Computed values

Within r2SCAN, an interstitially incorporated H2 molecule in amorphous-phase InGaZnO4 (Fermi level at the conduction band minimum, against H2 gas) (remark: a learned potential made the glass; not checked against measurements) is found to have a σ(E_form) over void-adjacent sites (intact H2, q = 0) of 0.08 eV.